compound & system & theory & remark & VBM depth below the mean vacuum level of the two faces [eV] & E$_{vac}$ − E$_{CBM}$ averaged over both faces [eV] & calculated band gap E$_{g}$ (counting any surface states) [eV] \\
\hline
unsupported ($\bar{1}$11) nanosheet comprising 5 cationic layers of m-HfO$_{2}$ (P21/c) & at +3% biaxial strain, bare & one-shot HSE06 on r²SCAN+rVV10 orbitals and geometries & not checked against measurements; the k-mesh can miss a band edge & 7.46 & 1.94 & 5.5 \\